Simulation summary

1. trigonal lithium tin fluoride (Li2SnF6) [P-31m]: derived from the RPA on formation and cohesion (on r2SCAN's orbitals) formation energy per fluorine atom in the random phase approximation -4.41 eV
2. CaIrF6 [R-3]: derived from the RPA on formation and cohesion (on r2SCAN's orbitals) formation energy per fluorine atom in the random phase approximation -3.28 eV
3. rhombohedral strontium cobalt fluoride (SrCoF6) [R-3m]: derived from the RPA on formation and cohesion (on r2SCAN's orbitals) formation energy per fluorine atom in the random phase approximation -3.48 eV